First-principles data

formula	symmetry	case	method	result
Nb2GaC	R-3m	-	r2SCAN meta-GGA	ρ_0λ within the basal plane 11.83 10⁻¹⁶ Ω m²; ρλ figure of merit for c-axis transport 12.11 10⁻¹⁶ Ω m²
LaGaAl	P-6m2	-	r2SCAN meta-GGA	ρ_0λ within the basal plane 16.68 10⁻¹⁶ Ω m²; ρλ figure of merit for c-axis transport 21.90 10⁻¹⁶ Ω m²
Hf2CAs	R3m	-	r2SCAN meta-GGA	ρ_0λ within the basal plane 11.80 10⁻¹⁶ Ω m²
body-centered tetragonal In	-	-	MGGAC	ρ_0λ within the basal plane 7.371 10⁻¹⁶ Ω m²; ρλ figure of merit for c-axis transport 6.917 10⁻¹⁶ Ω m²
TiInSb	P4/nmm	-	DFT (PBEsol)	ρ_0λ within the basal plane 10.54 10⁻¹⁶ Ω m²; ρλ figure of merit for c-axis transport 12.61 10⁻¹⁶ Ω m²; ν_VRH 0.307; longitudinal sound velocity v_l (polycrystalline) 4.364 km s⁻¹; shear sound speed (polycrystalline) 2.303 km s⁻¹; Debye temperature (elastic) 277.3 K
TaAu2	I4/mmm	fixed HfAu2 cell	r2SCAN meta-GGA	ρ_0λ within the basal plane 11.04 10⁻¹⁶ Ω m²; ρλ figure of merit for c-axis transport 11.82 10⁻¹⁶ Ω m²
Nb2WMo	P4/mmm	-	r2SCAN meta-GGA	ρ_0λ within the basal plane 7.001 10⁻¹⁶ Ω m²; ρλ figure of merit for c-axis transport 7.331 10⁻¹⁶ Ω m²
Sc3Ir2In	P4/mmm	-	DFT (PBEsol)	ρ_0λ within the basal plane 24.01 10⁻¹⁶ Ω m²; ρλ figure of merit for c-axis transport 11.91 10⁻¹⁶ Ω m²; ν_VRH 0.295; longitudinal sound velocity v_l (polycrystalline) 4.285 km s⁻¹; shear sound speed (polycrystalline) 2.312 km s⁻¹; Debye temperature (elastic) 292.4 K
Mo2Al	I4/mmm	-	r2SCAN meta-GGA	ρ_0λ within the basal plane 10.30 10⁻¹⁶ Ω m²; ρλ figure of merit for c-axis transport 7.704 10⁻¹⁶ Ω m²
BaAl2AuZn	I4mm	-	DFT (PBEsol)	ρ_0λ within the basal plane 11.53 10⁻¹⁶ Ω m²; ρλ figure of merit for c-axis transport 19.91 10⁻¹⁶ Ω m²; ν_VRH 0.291; longitudinal sound velocity v_l (polycrystalline) 3.876 km s⁻¹; shear sound speed (polycrystalline) 2.104 km s⁻¹; Debye temperature (elastic) 249.7 K
BaMg2AuZn	I4mm	-	DFT (PBEsol)	ρ_0λ within the basal plane 12.06 10⁻¹⁶ Ω m²; ρλ figure of merit for c-axis transport 14.66 10⁻¹⁶ Ω m²; ν_VRH 0.381
CaPtNiGa2	I-4m2	-	DFT (PBEsol)	ρ_0λ within the basal plane 14.94 10⁻¹⁶ Ω m²; ρλ figure of merit for c-axis transport 11.38 10⁻¹⁶ Ω m²; ν_VRH 0.337; longitudinal sound velocity v_l (polycrystalline) 4.152 km s⁻¹; shear sound speed (polycrystalline) 2.058 km s⁻¹; Debye temperature (elastic) 266.8 K